DFT results

Crystal	System	Theory	Zero-point energy [eV]
gaseous HfCl3(NEt2)	name: trichloro(diethylamido)hafnium	ωB97X-D3(BJ)	3.901
gaseous CHClBr	name: bromochloromethyl radical	ωB97X-D3(BJ)	0.416